Computed values

At the LDA level, trigonal InAl5P2As4 (P3m1) shows a formation energy of -0.44 eV/atom. According to PET-OMat-S (machine-learned potential), IrPtRh4Ni2Al8 (Imm2) has a formation energy of -0.91 eV/atom.